Computed values

* ZnGaON (space group Pca21), Si on Ga's site: DD-RSH-CAM (remark: further charges may be stable) transition level above valence band (+1/0) 3.39 eV, transition level below conduction band (+1/0) 0.03 eV
* LuO6Y3 (space group C2, no. 5), Ni-on-Lu substitution (Ni_Lu), Wyckoff site 2a, x = 0, y = 0, z = 0: r2SCAN with HSE06 band edges (remark: further charges may be stable) transition level above valence band (-1/-2) 4.23 eV, transition level below conduction band (-1/-2) 1.37 eV, transition level above valence band (-2/-3) 5.04 eV, transition level below conduction band (-2/-3) 0.55 eV